Calculations on Zn3S2Te (space group R3m) with PET-OMAD-S (machine-learned potential) yield a wavenumber of the lowest-lying optical phonon at the Brillouin zone centre (negative if imaginary) of 42.73 1/cm, a lattice thermal conductivity (κxx + κyy + κzz)/3 at 300 K of 10.53 W/(m K), an in-plane (⊥ c) lattice thermal conductivity at 300 K of 11.72 W/(m K), a c-axis phonon thermal conductivity κph at T = 300 K of 8.136 W/(m K) and a Tr(κL)/3 at 300 K with zero isotopic mass variance of 10.95 W/(m K).

Calculations on ordered Ga0.75Al0.25P0.75Sb0.25 (space group Amm2) (in the Ga3AlAs3Sb lattice) with MACE-MPA-0 (machine-learned potential) yield a wavenumber of the lowest-lying optical phonon at the Brillouin zone centre (negative if imaginary) of 62.25 1/cm.